defect complex V_O + 2 H near the heterointerface of an amorphous Al2O3 film on amorphous InGaZnO4, d_int = 0.2 Å (in a-InGaZnO4, from interface #1) by r²SCAN (remark: one site in one model; the glass itself may hold the carrier; the passivant doesn't stay bonded at the defect; an unsure charge correction; its depth differs with its charge; the same calculation in HSE06 missed its lab check) -> E(+4/+2) − E_V, with E_V of amorphous InGaZnO4 1.46 eV
oxygen vacancy near the a-SiO2/a-InGaZnO4 interface (model 2), 3.0 Å deep in the a-SiO2 layer measured from interface 2, bonded to 2 Si by TASK (remark: one site in one model; a metastable level in HSE06; a nearby site is lower; a lower state of another sort isn't counted; the same calculation in HSE06 missed its lab check) -> E(+1/0) − E_V, with E_V of amorphous InGaZnO4 1.46 eV